DFT results

In3PSb2 (I-4m2), +1% biaxial strain in the (001) plane / PBE+D3(BJ) / strain-induced change in total energy: 1.213 meV per atom / mean in-plane stress (negative in compression): 0.611 GPa
3R-molybdenum(IV) selenide, -1% biaxial strain in the (0001) plane / DFT (LDA) / strain-induced change in total energy: 2.969 meV per atom / mean in-plane stress (negative in compression): -2.381 GPa
iron sesquisulfide (R-3c), +3% uniaxial strain along [0001], other dimensions held / DFT-PBEsol / strain-induced change in total energy: 7.522 meV per atom / uniaxial normal stress (compression negative): 6.081 GPa
CIY, freestanding sheet, +3% uniaxial strain along a shortest lattice vector / MACE-MPA-0 (machine-learned potential) / strain-induced change in total energy: 5.704 meV per atom / 2D uniaxial stress σ (positive in tension): 2.467 N/m